Mg2Au3Ag3 (space group No. 71)
functional: PET-OMat-S (machine-learned potential)
formation energy from the elements: -0.29 eV per atom

Cu7Ag (space group No. 187)
functional: SCAN
remark: doubtful: it includes the strain energy of another functional's geometry
formation energy from the elements: 0.07 eV per atom

GeHfO3 (space group No. 160)
functional: r2SCAN+D3(BJ)
formation energy from the elements: -2.66 eV per atom

Mg2Cd2S2TeSe (space group Pm)
functional: DFT (LDA)
remark: doubtful: it includes the strain energy of another functional's geometry
formation energy from the elements: -0.88 eV per atom

Mg3VRh4 (space group No. 166)
functional: DFT-HSE06
remark: doubtful: it includes the strain energy of another functional's geometry
formation energy from the elements: -0.67 eV per atom

Rb3TlTa2S2Br10 (space group Pmm2)
functional: DFT-r2SCAN
formation energy from the elements: -1.51 eV per atom

ordered Zr0.5Ti1.5CS (space group No. 156)
functional: DFT-PBEsol
formation energy from the elements: -1.40 eV per atom

PtZn7 (space group Fm-3m)
functional: DFT-r2SCAN
formation energy from the elements: -0.17 eV per atom

Cs2GeF2Br4 (space group I4/mmm)
functional: DFT-r2SCAN
formation energy from the elements: -1.91 eV per atom

Ba2Sr2Zn (space group No. 139)
functional: DFT-PBEsol
formation energy from the elements: -0.06 eV per atom

Sc6RuGa2 (space group No. 189)
functional: DFT (LDA)
remark: doubtful: it includes the strain energy of another functional's geometry
formation energy from the elements: -0.47 eV per atom

Ti4C2SnPb (space group No. 10)
functional: BEEF-vdW
formation energy from the elements: -0.60 eV per atom

Hf2PdSi2 (space group No. 71)
functional: DFT-PBEsol
formation energy from the elements: -0.93 eV per atom

Co7Ni (space group No. 225)
functional: r2SCAN+rVV10
formation energy from the elements: -0.02 eV per atom

SrMgPd2 (space group No. 166)
functional: vdW-DF-C09
formation energy from the elements: -0.60 eV per atom

In8Sn3 (space group No. 12)
functional: GAM
remark: doubtful: it includes the strain energy of another functional's geometry
formation energy from the elements: -0.01 eV per atom

Ni7Al (space group I4/mmm)
functional: GAM
remark: doubtful: it includes the strain energy of another functional's geometry
formation energy from the elements: -0.18 eV per atom

Sc3RhGaAl2SnGe (space group No. 6)
functional: SevenNet-0 (machine-learned potential)
formation energy from the elements: -0.77 eV per atom

MgCdHgTe3 (space group No. 8)
functional: DFT-r2SCAN
formation energy from the elements: -0.60 eV per atom

ordered AlSb0.5P0.5 (space group No. 122)
functional: DFT (LDA)
remark: doubtful: it includes the strain energy of another functional's geometry
formation energy from the elements: -0.24 eV per atom

Cs2Te3 (space group No. 36)
functional: WC
remark: doubtful: it includes the strain energy of another functional's geometry
formation energy from the elements: -0.73 eV per atom

Hf2Ta2V3C7 (space group No. 166)
functional: PET-OMat-S (machine-learned potential)
formation energy from the elements: -0.63 eV per atom

Hf3RhCo2 (space group P4/mmm)
functional: N12
remark: doubtful: it includes the strain energy of another functional's geometry
formation energy from the elements: -0.54 eV per atom

La6As2S (space group No. 12)
functional: DFT-HSE06
formation energy from the elements: -1.26 eV per atom